With r2SCAN+rVV10, we obtain for a Cl atom (in Cl4W; bonded to W, and to Cu of the surface; one of 3 alike) of the adsorbed product of the step WCl5 → WCl4* + Cl* on bare Cu(111) slab (coverage 1.14 per nm²) (remark: may be in another magnetic state; the product may have lower forms) a bond length Cl-W of 2.38 Å, a bond length Cl-Cu (to the surface) of 2.40 Å and a height above the adsorbate-free surface's top heavy atom of 2.5 Å.